Simulation summary

| Crystal | Symmetry | Functional | D(E) averaged from about 0.4 eV below to about 0.4 eV above EF [states/eV per atom] |
|---|---|---|---|
| BaFe2Al9 | P6/mmm | WC | 0.589 |